Calculated properties

optPBE-vdW gives a (11-20) slab of AlPtLa2 (space group R3m) (13.6 Å thin film) a workfunction of 3.42 eV.
r²SCAN gives a (110) slab of Pd3CrTi4 (space group P4/mmm) (4.1 Å thin film) (remark: doubtful) a workfunction of 4.07 eV.
LDA gives the (110) surface of TiVCrMn (space group F-43m) (6.2 Å film) (remark: doubtful) a workfunction of 4.77 eV.
BLYP gives a thin (100)-oriented layer of Sn3PdBa (thickness ≈ 10 Å) a workfunction of 3.08 eV.
r²SCAN+D3(BJ) predicts that a (100) slab of In5Nb2 (space group P4/mbm) (10.0 Å thin film) has a workfunction of 4.16 eV.
PBEsol predicts that a (11-20) slab of GaZnZr4C2 (space group P-6m2) (6.6 Å thin film) has a workfunction of 2.97 eV.
r²SCAN gives a (10-10) slab of AuHf6As2 (space group P-62m) (12.8 Å thin film) a workfunction of 3.98 eV.
HISS predicts that the (311) surface of Au (space group Im-3m) (6.4 Å film) has a workfunction of 5.14 eV. As measured, Au (phase not stated) has a work function of 5.1 eV (clean surface in vacuum).